SrZn2O3 (Immm), (001) in-plane biaxial strain of -3%
functional: GGA-PBEsol
E_strain: 15.08 meV/atom
average in-plane stress (tensile positive): -6.242 GPa